{"formula": "Ba3Fe3Si2TaO14", "sg": "P321", "case": "neutral Si interstitial, 46-atom cell", "xc": "HSE", "remark": "not the ground state", "net μ_spin per cell [μB]": 26, "maximum atom-resolved spin moment [μB]": 4.007}